rev-vdW-DF2 gives the band of the Si-As stretch of AsH2 bonded to Si (mixed with the motion of the slab's own bonds; one mode per cell) at the reacting site after the step AsH3(g) → AsH2* + H* (at the two atoms of one dimer (bare Si and bare Ge)) on clean Si(001)-2×1 (2.4 nm² cell) (remark: not checked against measurements; the product may have lower forms; less sure, as it couples to atoms that were held) an integrated IR absorption intensity per cell, polarised along the surface normal of 1.2 km/mol.
r²SCAN+rVV10 predicts that the band of the Hf-Cl stretch of Cl bonded to Hf (mixed with the torsion of OH bonded to Si; one mode per cell) at the reacting site after the step O-H* + HfCl4 → O-HfCl3* + HCl on a-SiO2 with 4.1 surface OH sites per nm² (1.5 nm² cell) (remark: not checked against measurements; one small patch, and a learned potential made the glass; the product may have lower forms) has an integrated IR absorption intensity per cell, polarised along the surface normal of 7.5 km/mol.